DFT results

Compound	Symmetry	System	Method	Substitution energy [eV]
Ru2B3	P63/mmc, no. 194	Cl atom occupying a B lattice site (Cl_B) (6-fold site), on 1 of 24 sublattice sites	HSE	6.41
alpha-PbO2-type GeO2	-	Be atom occupying a Ge lattice site (Be_Ge), on 1 of 16 sublattice sites	r²SCAN	2.93